Calculated properties

formula & space group & method & remark & result \\
\hline
Ni (111) bonded to CdF$_2$ (111) & - & r2SCAN+rVV10 with HSE06 band edges & - & electron Schottky barrier 0.489 eV \\
GeSb$_2$Te$_4$ (0001) [R-3m]/SiC (110) [F-43m] interface & - & r2SCAN+rVV10 with HSE06 band edges & - & E$_v$(GeSb$_2$Te$_4$) - E$_v$(SiC) 1.38 eV; E$_c$(GeSb$_2$Te$_4$) - E$_c$(SiC) -0.618 eV \\
orthorhombic Ga$_5$Zr$_3$ & Cmcm & r2SCAN & - & B$_0$ 120 GPa \\
MoSeS/PtSSe heterobilayer & - & r2SCAN+rVV10 & - & binding energy per unit area 16.1 meV/Å²; separation between the two sheets 3.43 angstrom; potential step due to the interface dipole 0.0605 eV \\
PtSe$_2$ (0001) [P-3m1]/Ru (0001) [P6$_3$/mmc] interface, fit 2 & - & r2SCAN+rVV10 & - & work of separation per unit area 1.89 J/m2; shortest distance across the interface 2.43 angstrom; junction contact potential -0.200 eV \\
InP/InAs$_{1-x}$P$_x$ (x = 0.5) heterojunction, coherently strained to (001)-oriented InP & - & HSE06 + spin-orbit coupling & - & E$_c$(InAs$_{0.5}$P$_{0.5}$) - E$_c$(InP) -0.232 eV; E$_v$(InP) - E$_v$(InAs$_{0.5}$P$_{0.5}$) -0.318 eV; theoretical band gap E$_g$ of InP 1.38 eV; theoretical band gap E$_g$ of InAs$_{0.5}$P$_{0.5}$ 0.834 eV \\
Fm-3m SrSe(100) on I-42d SiO2(001) & - & r2SCAN+rVV10 & - & shortest distance across the interface 2.24 angstrom \\
BaCO$_3$ (001) [Pnma]/MoS$_2$ (0001) [P6$_3$/mmc] interface & - & r2SCAN+rVV10 & - & work of separation per unit area 0.286 J/m2; shortest distance across the interface 3.16 angstrom; interface dipole potential step ΔV -0.394 eV \\
Cu$_2$O (110) [Pn-3m]/SrF$_2$ (110) [Fm-3m] interface & - & r2SCAN+rVV10 with HSE06 band edges & - & E$_v$(Cu$_2$O) - E$_v$(SrF$_2$) 5.20 eV; E$_c$(Cu$_2$O) - E$_c$(SrF$_2$) -1.92 eV \\
AlNi gate electrode on a-HfO$_2$ & - & r2SCAN with HSE06 band edges & a learned potential made the glass; doubtful & hole Schottky barrier 4.07 eV \\
HfO$_2$ (011) [Pbca]/Rb$_2$Se (111) [Fm-3m] interface & - & r2SCAN+rVV10 with HSE06 band edges & - & E$_v$(HfO$_2$) - E$_v$(Rb$_2$Se) -2.09 eV; E$_c$(HfO$_2$) - E$_c$(Rb$_2$Se) 1.29 eV \\
Ba$_2$ZrO$_4$ (001) [I4/mmm]/GaSb (110) [F-43m] interface & - & r2SCAN+rVV10 with HSE06 band edges & - & E$_v$(Ba$_2$ZrO$_4$) - E$_v$(GaSb) -0.595 eV; E$_c$(Ba$_2$ZrO$_4$) - E$_c$(GaSb) 3.40 eV \\